Calculated properties

NbDyEu2O6 in I4/m, tetragonal; r2SCAN meta-GGA; site-projected moment m(Eu), neglecting Dy-4f moments 6.73 Bohr magnetons; site-projected moment m(Nb), neglecting Dy-4f moments 0.07 Bohr magnetons